Simulation summary

Q: What does HSE06 hybrid DFT give for H6 Mg1 S14 Sc8 Se2 (C2)?
A: The calculated energy band gap is 2.61 eV.

Q: What does r²SCAN+rVV10 give for GdAg12Cd5GaSn5Te12Se12 (P1)?
A: The bulk elastic modulus is 43 GPa.

Q: What does r2SCAN meta-GGA give for the Ni-Pt compound NiPt (I41/amd)?
A: The ρ_calc is 16.03 g/cm3, the signed distance to the hull of all other phases (positive above) is 39 meV/atom, the energy of cohesion is 5.24 eV per atom and the N(EF) is 1.05 per eV per atom.

Task: estimate the the study of adsorption in HSE06+D4 (starting from r²SCAN+rVV10's structures) result for a (110)-oriented surface of copper indium hafnium sulfide (CuInHfS4) (P4122) (slab: large).
Answer: HSE06-D4 adsorption energy of CO -0.70 eV

Task: estimate the the study of adsorption in HSE06 (starting from r²SCAN+rVV10's structures) result for a (102)-oriented surface of Cd1 In2 P4 Si1 (I-42m) (slab: large).
Answer: ΔE_H* (HSE06) -0.11 eV

Q: What does r2SCAN meta-GGA give for TlLaTe2 (R-3m)?
A: The ρ_calc is 6.48 g/cm3, the signed distance to the hull of all other phases (positive above) is -32 meV/atom and the energy of cohesion is 3.99 eV per atom.

Q: What does r²SCAN+rVV10 give for the Pt-In compound Pt2In3 (P-3m1)?
A: The formation enthalpy is -0.59 eV per atom.

Task: estimate the r2SCAN meta-GGA result for barium titanium oxide (Ba2Ti5O9) (P4/mmm) (remark: the magnetic order is undecided).
Answer: net magnetic moment μ 0.02 μB per atom

Q: What does r2SCAN meta-GGA give for the (101) surface of CuCd2MnS4 (I-42m)?
A: The work function φ is 5.68 eV.

Task: estimate the r2SCAN meta-GGA result for palladium lead telluride (Pd6PbTe) (Fm-3m).
Answer: formation enthalpy -0.23 eV per atom

Task: estimate the r2SCAN meta-GGA result for cobalt aluminum nitride (Co4AlN5) (I-4).
Answer: V/N 10.0 Å³ per atom

Task: estimate the r2SCAN meta-GGA result for a (001)-oriented surface of Zr-Ga-Al compound ZrGaAl2 (I4/mmm).
Answer: γ_surf 1.70 J m-2

Task: estimate the the study of adsorption in HSE06 (starting from r²SCAN's structures) result for the (100) surface of Fe2Mo3O12 (Pbcn) (slab: large).
Answer: adsorption energy E_ads of NH3 calculated with the HSE06 hybrid functional -1.05 eV

Task: estimate the DFT (PBEsol) result for Y2Hf3Te2 (I4/mmm) (compare: mixture).
Answer: V_PBEsol 24.63 Å³ per atom and energy of formation ΔEf (GGA-PBEsol) -0.760 eV per atom

Task: estimate the DD-RSH-CAM, as a correction to r²SCAN result for a (0001)-oriented surface of B6 Ba2 O12 Sn1 (R-3).
Answer: electron affinity (EA) from the DD-RSH-CAM hybrid functional 0.00 eV

Q: What does r2SCAN meta-GGA give for Al17 C18 Re1 W1 Zr35 (P3m1) (remark: the magnetic order is undecided)?
A: The net magnetic moment μ is 0.01 μB per atom.

Task: estimate the r²SCAN+rVV10 result for As1 Pt1 Sb1 (Pca21).
Answer: V/N 20.2 Å³ per atom

Task: estimate the r²SCAN+rVV10 result for lead zirconium titanium oxide (Pb3ZrTi2O12) (P2/c).
Answer: modulus of elasticity in shear 62 GPa and Young's modulus 163 GPa

Task: estimate the HSE06 hybrid DFT result for the Fe-Ru-Ga compound FeRuGa6 (Cmmm).
Answer: calculated minimum direct band gap 1.27 eV

Q: What does HSE06 hybrid DFT give for Pb2TiO4 (P42/mbc)?
A: The calculated energy band gap is 2.54 eV.

Q: What does r2SCAN meta-GGA give for the (02-21) surface of SrLaGaTiO6 (R3)?
A: The γ_surf is 1.22 J m-2.

Task: estimate the r²SCAN+rVV10 result for As1 B4 P3 (I-42m).
Answer: formation enthalpy -0.40 eV per atom

Task: estimate the DFT (PBEsol) result for O1 Si1 Zr1 (P4/nmm).
Answer: modulus of elasticity in shear 120 GPa and Young's modulus 296 GPa

Task: estimate the HSE06 hybrid DFT result for In3AlO6 (Pnma).
Answer: formation enthalpy -1.95 eV per atom